## NiAuSn4 [P4/mmm, No. 123], neutral Sn-on-Au antisite defect, 24-site supercell
HSE06 results
average DOS within approximately ±0.4 eV of the Fermi level: 0.399 states/eV per atom